Calculated properties

SrMgGa4(11-20) surface (space group P-6m2), 6.6 Å thin film; HISS; theoretical Eg 0.00 eV